Simulation summary

formula & symmetry & system & method & remark & result \\
\hline
Be-doped GaAlAs$_2$ (P-4m2, 6.25% of Ga sites substituted, 6.8×10²⁰ cm⁻³) & - & ordered alloy, periodic array of neutral dopants, at the undoped r2SCAN lattice, no spin-orbit coupling & HSE06 on r²SCAN geometries & not checked against measurements & band velocity relative to the undoped band's (corrected for the array's band folding, at the Fermi surface) 1; spectral weight kept by the unfolded band (at the Fermi surface) 99 %; share of the band on Be (at the Fermi surface) 0.8 %; share of the band on the replaced atom before doping (at the Fermi surface) 0.9 % \\
NbN & P-6m2 & Sn migration by the vacancy mechanism, on N's site, paired with a vacancy of N, rich limits set by the pure elements or spontaneous vacancies, ignoring other compounds & r²SCAN & this method missed its lab check; an upper bound; diffusion in real samples may be far faster & activation energy of diffusion with equilibrium vacancies (Nb-rich) 5.52 eV; activation energy of diffusion with equilibrium vacancies (N-rich) 8.18 eV \\
a-InGaZnO$_4$ (6.9 OH/nm²) & - & band of the antisymmetric deformation of CH3 bonded to C (mixed with the scissor of CH2 bonded to C and N; 4 modes per cell) at the reacting site before the step O-SiH2(NEt2)* + H2O → O-SiH2(OH)* + HNEt2 (earlier: SiH2(NEt2)2 binds at O-H and loses NEt2 as HNEt2), 1.2 nm² cell & rev-vdW-DF2 & such values missed their lab check in r2SCAN+rVV10; one small patch, and a learned potential made the glass & harmonic wavenumber (intensity-weighted mean) 1433 cm-1 \\
alpha-quartz SiO$_2$ & - & Li$_{i}$–N$_{O}$ pair, charge -1, spin 1/2, about C1 symmetry, nucleus: Si with 4 O at 1.60 to 1.62 Å, 3.14 Å from the atom with the most spin & PBEsol on HSE06 geometries & this charge is never the stable one & net spin on the atom (in its Voronoi cell) 0.008 electrons \\
Bi/α-Al$_2$O$_3$(0001) (single adatom, clean surface) & - & - & rev-vdW-DF2 & the same calculation in r2SCAN+rVV10 missed its lab check on barriers & hopping diffusion barrier in the easiest direction 0.380 eV \\
α-quartz GeO2 & P3121 & F on O's site, net spin 1 μB at charge 0 and 0 μB at charge -1, in a metastable form at charge 0 & HISS & one charge is never the lowest (negative U); it has rearranged away from the named sites; such values missed their lab check & vertical photoionization energy (electron release from charge -1) 5.01 eV; vertical emission energy if radiative (hole capture at charge -1) 1.90 eV \\
(001)-oriented polar orthorhombic Hf$_{0.5}$Zr$_{0.5}$O$_2$ (space group Pca2_1) between short-circuited vanadium-terminated VN(111) electrodes & - & 8 cation planes thick, ordered alloy, rock-salt VN strained to fit the film, abrupt single-domain model, polarization counted from cubic fluorite & PBEsol on r²SCAN+rVV10 geometries & the same calculation in r2SCAN+rVV10 missed its lab check; includes any change in the interface's bonding & change in the electron barrier on polarization switching (pointing away from the electrode minus toward it) -0.46 eV \\
interstitial H in amorphous In-Sn-Zn oxide (In:Sn:Zn = 4:1:1) & - & - & HSE06 & a learned potential made the glass; not checked against measurements; leaves out levels buried in the valence band; some of its traps are shallow in r2SCAN, and may ionise in a larger cell & standard deviation over sites of the filled Kohn-Sham defect level (charge -1, as a hydroxyl beside two trapped electrons) 0.45 eV \\
gaseous HfCl3(NEt2) & - & name: trichloro(diethylamido)hafnium & binary-encounter-Bethe (BEB) theory on G0W0 levels//ωB97X-D3(BJ) & not checked against measurements & total electron-impact ionization cross section at 70 eV 28.0 Å²; total electron-impact ionization cross section at 100 eV 27.1 Å²; total electron-impact ionization cross section at 200 eV 21.2 Å²; total electron-impact ionization cross section at 500 eV 12.3 Å²; total electron-impact ionization cross section at 1000 eV 7.40 Å² \\
amorphous Ga-Zn oxide (Ga:Zn = 2:1) & - & O atom (neighbours Ga at 1.85 Å (which has 4 O), Ga at 1.88 Å (4 O), Zn at 1.97 Å (4 O)), defect-free, quenched sample 8, rearranged to a lower form, 1 eV broadening, energy scale calibrated to ZnO's measured peak & LAK with a full core hole on r²SCAN geometries & not checked against measurements; a learned potential made the glass & peak cross-section of the O K-edge absorption (the only peak) 1.33 Mb \\
amorphous In-Zn oxide (In:Zn = 1:5) & - & O atom (bonded to 2 In and 2 Zn; 3.89 Å from the defect) at interstitial H (charge -1; as H on metal; nearest metals Zn at 1.7 Å, Zn at 1.7 Å, Zn at 2.1 Å, Zn at 2.6 Å and In at 3.1 Å) & r²SCAN & such values missed their lab check; a learned potential made the glass; usually not the lowest form at this charge & quadrupole coupling C_Q of ¹⁷O -3.29 MHz; field-gradient asymmetry η 0.10 \\
F/Ag(110) (single adatom) & - & - & r²SCAN+rVV10 & not checked against measurements & adsorption energy from the free atom (negative if bound) -3.830 eV \\
H$_3$PO$_4$-induced splitting of the Si–N bond in a water-solvated silicon nitride cluster (SiF$_3$-NHSiH$_3$) & - & 2 further explicit waters, etchant at 1 mol/L, associative path & LC-ωPBE-D3(BJ)/SMD//B3LYP-D4 & this method missed its lab check; the change with temperature is unreliable; rough, as its top isn't a saddle; ωB97M-V's Si-N barriers are far below those from measured etch rates & log10 of the Eyring rate per bond in s⁻¹ (80 °C, 1 mol/L of etchant) 5.3; log10 of the Eyring rate per bond in s⁻¹ (160 °C, 1 mol/L of etchant) 6.4 \\
the gas-phase ion-pair formation e⁻ + NiMe2(cod) → NiMe(cod)⁺ + CH3⁻ + e⁻ & - & cod: 1,5-cyclooctadiene & PBE0-D3(BJ)//ωB97X-D3(BJ) & not checked against measurements; a ground state's spin is unsure & thermochemical threshold energy at 0 K 8.11 eV \\
free-standing (211) slab of antipolar orthorhombic (Pbca) Hf$_{0.5}$Zr$_{0.5}$O$_2$ with 5 cation layers & - & indexed on a 10.0 × 5.2 × 5.1 Å cell, Hf and Zr in alternate planes, at +1.5% biaxial strain, bare & LDA on r²SCAN+rVV10 geometries & not checked against measurements; it may have no barrier to the lower form; only metastable & surface energy (mean of both faces, relative to the equally strained crystal) 1.54 J/m²; energy relative to the bulk monoclinic (P21/c) phase without strain 513.8 meV per cation; magnitude of the difference between its faces' vacuum levels 0.04 eV \\
the gas-phase abstraction ScCp2Cl + GeH3 → ScCp2 + GeH3Cl & - & - & ωB97X-D3(BJ) & - & Sc-Cl distance (reacting bond in the first reactant) 2.37 Å; Sc-Cl Mayer bond order (reacting bond in the first reactant) 1.00; Hirshfeld charge on the Sc in the first reactant 0.44 e \\
amorphous indium gallium tin oxide (In:Ga:Sn = 4:1:1 in atomic ratio) with interstitial hydrogen & - & mean over sites & r²SCAN & a learned potential made the glass; not checked against measurements & lowest single-hop barrier (charge +1, the proton moves to another O) 0.77 eV \\
reaction 1/2 [ScI3]2(g) + 5/2 SiH4(g) → ScSi(s) + 3/2 SiI2(g) + 5 H2(g) & - & - & rev-vdW-DF2 & this method missed its lab check, putting depositions too far uphill & electronic reaction energy 2.88 eV; reaction free energy with each gas at 1 bar (200 °C) 0.67 eV; reaction free energy with each gas at 1 bar (300 °C) 0.25 eV; reaction free energy with each gas at 1 bar (400 °C) -0.17 eV \\
(010)-oriented monoclinic HfO$_2$ between two (001)-oriented TiN electrodes & - & N atom (bonded to 6 Ti at 2.08 to 2.23 Å; 3.0 Å from the defect's centre; 2.1 Å into the electrode from the electrode's other outer plane) at O on N's site (4.2 Å into the electrode from the electrode's outer plane) in a stack & LAK ΔSCF on r²SCAN geometries & atoms' shifts narrowly missed their lab check; one small model of the interface; the stack has a lower, rebuilt form & core-level N 1s binding-energy shift (relative to the same atom without the defect) 0.10 eV \\
gaseous Ru(CO)4(PMe3) & - & name: tetracarbonyl(trimethylphosphine)ruthenium & binary-encounter-Bethe (BEB) theory on G0W0 levels//ωB97X-D3(BJ) & not checked against measurements & total electron-impact ionization cross section at 8 eV 0.122 Å²; total electron-impact ionization cross section at 10 eV 0.972 Å²; total electron-impact ionization cross section at 12 eV 2.21 Å²; total electron-impact ionization cross section at 15 eV 4.36 Å²; total electron-impact ionization cross section at 20 eV 10.8 Å²; total electron-impact ionization cross section at 30 eV 20.6 Å² \\
amorphous oxide of Ga and Zn in the atomic ratio 1:5 & - & Zn atom (bonded to 3 O and 1 H; to 4 O without the defect; 1.92 Å from the defect) at an O vacancy holding one H (charge +1; as H on metal; the missing O was bonded to 1 Ga and 2 Zn; nearest metals Ga at 1.7 Å, Zn at 1.9 Å, Zn at 2.1 Å, Ga at 3.2 Å and Zn at 3.2 Å) & HSE06 on r²SCAN geometries & such values missed their lab check; a learned potential made the glass & quadrupole coupling C_Q of ⁶⁷Zn 34.5 MHz \\
CH3CH2O adsorbed on Rh(111) precovered with 3.0 PF3 per nm² & - & 1.01 nm² cell & rev-vdW-DF2 & - & shortest bond from adsorbate O to surface Rh 2.11 Å; C-H bond length within the adsorbate 1.10 Å; C-C bond length within the adsorbate 1.51 Å; C-O bond length within the adsorbate 1.45 Å \\
GaSb & F-43m & interstitial O at the Ga core of the 90° Shockley partial, Burgers vector 1/6⟨112⟩, line along ⟨110⟩, glide plane (111), core structure: glide set, with the double-period reconstruction, one defect per 17.3 Å of line & dielectric-dependent r²SCAN hybrid on r²SCAN geometries & the same calculation in r2SCAN missed its lab check in Si; an electronic state is unsure & binding energy to the dislocation (positive if they attract, charge 0) 1.09 eV \\
wz-AlN:Ca,Zr with 8.33% Ca and 8.33% Zr as percentages of all cation sites & - & (0001) film at 0% biaxial strain, one quasi-random Al40Ca4Zr4N48 cell, lowest unconstrained path found for polarization reversal in 48 formula units & r²SCAN+rVV10 & - & volume per cation site (at the transition state) 22.59 Å³; c/a ratio (at the transition state) 1.582; calculated band gap (at the transition state) 2.38 eV \\
cristobalite-like GeSe$_2$ & I-42d & point defect W$_{i}$ & DD-RSH-CAM & a lower state may be missing; this method missed its lab check on levels & emission width at 300 K (hole capture at charge +1) 0.26 eV \\
atomic fluorine on Ir(100) & - & 1.7 F atoms/nm², most stable site & rev-vdW-DF2 & this method missed its lab check on pure metals; the real surface reconstructs, unlike this one & adsorption energy (F taken from gaseous HF minus ½ H2, negative if exothermic) -0.05 eV \\
the reactant complex of the gas-phase protolysis MoH2Cp2 + H2O2 → MoH(OOH)Cp2 + H2 & - & singlet & ωB97X-D3(BJ) & - & H-H distance (bond that the reaction forms) 1.79 Å; H-H Mayer bond order (bond that the reaction forms) 0.05 \\
(110) RuAl with 6.0 Cl nm⁻² on its terrace & - & etch step *RuCl + *Cl → RuCl2(g) (the Ru is an adatom, and takes Cl from the terrace), 1.00 nm² cell & r²SCAN+rVV10 & not checked against measurements; its electronic state is in doubt; r2SCAN+rVV10's magnetism here may be an artefact; the open-shell product is less sure & overall barrier (largest rise from any state to a later one, desorption included) 4.33 eV \\
SrF$_2$ (bulk) & Fm-3m & etch reaction SrF2(s) + 2 iPrOH(g) → Sr(OiPr)2(g) + 2 HF(g) & rev-vdW-DF2//r²SCAN+rVV10 & only r2SCAN+rVV10 has a lab check's verdict & overall reaction energy per atom removed 5.56 eV \\
Ge & Fd-3m & Pt on Ge's site at the 30° Shockley partial, Burgers vector 1/6⟨112⟩, line along ⟨110⟩, glide plane (111), core structure: glide set, with its core atoms paired along the line, one defect per 16.1 Å of line & r²SCAN & not checked against measurements & transition level above the bulk valence band (0/-1, at the core) 0.17 eV; transition level above the bulk valence band (+1/0, in the bulk) 0.05 eV; transition level above the bulk valence band (0/-1, in the bulk) 0.33 eV \\
N vacancy with added F near the Al$_2$SiO$_5$/GaN(0001) interface & - & 0.8 Å into the GaN from interface 2, the N face, (000-1), of GaN against Al2SiO5 & HISS & one site in one model; includes a wider rearrangement of the stack; its depth differs with its charge; not checked against measurements & binding energy (positive if bound) relative to a free F atom (charge 0 before and after) 5.66 eV; binding energy (positive if bound) relative to a free F atom (Fermi level at the CBM of GaN) 5.66 eV \\
cubic Y$_2$O$_3$ & - & v$_{Y}$–N$_{O}$ pair, charge -3, spin 1/2, on the Y site with 6 O at a mean 2.28 Å, about C1 symmetry, nucleus: Y with 1 N at 2.22 Å and 5 O at 2.27 to 2.36 Å, 2.22 Å from the atom with the most spin & DD-PBE0 on HSE06 geometries & the isotropic part lacks core polarization & isotropic ⁸⁹Y hyperfine coupling a 6.50 MHz; axial ⁸⁹Y hyperfine coupling b (A∥ = a + 2b) -1.32 MHz \\